First-principles data

When Zn2SiO4 (I-42d) is calculated with r2SCANh, the magnetic moment per atom is 0.0 μB/atom.

When NbGe2 (P6222) is calculated with r2SCAN meta-GGA, the magnetic moment per atom is 0.0 μB/atom.

We ran r2SCAN+rVV10 on HfIn2S3 (P2_1/m) and found that its magnetic moment per atom is 0.0 μB/atom.

When Mo2O9P2 (Pnma) is calculated with r2SCAN+U (remark: the magnetic order is undecided), the magnetic moment per atom is 0.3 μB/atom.

When Ag3Sb (Pmmn) is calculated with r2SCAN meta-GGA, the magnetic moment per atom is 0.0 μB/atom.

We ran DFT (PBEsol) on AsTeTi (Immm) and found that its magnetic moment per atom is 0.0 μB/atom.

When SeTeW (C2/m) is calculated with r2SCAN+D4, the magnetic moment per atom is 0.0 μB/atom.

We ran BEEF-vdW on TaW7 (P4/mmm) and found that its magnetic moment per atom is 0.0 μB/atom.

When orthorhombic inverse perovskite Ca3GeO (Pnma) is calculated with HSE06 hybrid DFT, the magnetic moment per atom is 0.0 μB/atom.

We ran r2SCAN+rVV10 on o-zirconium ruthenium phosphide and found that its magnetic moment per atom is 0.0 μB/atom.

We ran r2SCAN+rVV10 on BiCl2O2Tb (P4/nmm) (remark: 4f moments left out) and found that its magnetic moment per atom is 0.0 μB/atom.

We ran r2SCAN+rVV10 on GaIrLa2 (Amm2) and found that its magnetic moment per atom is 0.0 μB/atom.

When In2Te (P-3m1) is calculated with r2SCAN meta-GGA, the magnetic moment per atom is 0.0 μB/atom.

We ran r2SCANh on Ga8Nb7O32Ta (Cm) and found that its magnetic moment per atom is 0.0 μB/atom.

We ran r2SCAN meta-GGA on HNNaO2P (R-3) and found that its magnetic moment per atom is 0.0 μB/atom.

We ran r2SCAN+D4 on As2SeTe2 (R-3m) and found that its magnetic moment per atom is 0.0 μB/atom.